Computed values

When Cd4MnTe5(110) [No. 82] is calculated with r2SCAN, the surface energy γ is 0.33 J/m^2.
We ran r2SCAN+U on Ca6ZnMnO8(201) [No. 123] (remark: perhaps lowered by a distortion) and found that its surface energy γ is 0.92 J/m^2.
When the (111) surface of L12 Mg3In [Pm-3m] is calculated with r2SCAN, the surface energy γ is 0.55 J/m^2.
We ran r2SCAN+rVV10 on Sr2Cu2ZnO2S2(105) [No. 139] and found that its surface energy γ is 0.93 J/m^2.
When pyrite-type GeO2(201) is calculated with r2SCAN, the surface energy γ is 1.12 J/m^2.
We ran r2SCAN+rVV10 on Mn3Pd7(111) [No. 12] and found that its surface energy γ is 2.13 J/m^2.
When AgMg2InSe4(010) [No. 8] is calculated with r2SCAN, the surface energy γ is 0.41 J/m^2.
When YScB4(10-11) [No. 191] is calculated with r2SCAN, the surface energy γ is 2.41 J/m^2.
When YRh2Si(11-23) [No. 194] is calculated with r2SCAN, the surface energy γ is 1.91 J/m^2.
We ran r2SCAN on wurtzite-derived Mg2SbN3(110) and found that its surface energy γ is 1.76 J/m^2.
We ran r2SCAN+rVV10 on CuGa2AsTe2(101) [No. 119] (remark: may be polar) and found that its surface energy γ is 0.68 J/m^2.
When Tb5Tl3(111) [No. 140] is calculated with r2SCAN, the surface energy γ is 1.07 J/m^2.
We ran r2SCAN+rVV10 on the (10-1) surface of SrLaMgTaO6 [Pc] and found that its surface energy γ is 1.65 J/m^2.
When the (10-11) surface of Ge4TeSe3 [R3m] is calculated with r2SCAN+rVV10, the surface energy γ is 0.39 J/m^2.
When SrPtCd(210) [No. 62] is calculated with r2SCAN, the surface energy γ is 0.73 J/m^2.
When Hf6ON2(11-21) [No. 162] is calculated with r2SCAN, the surface energy γ is 1.79 J/m^2.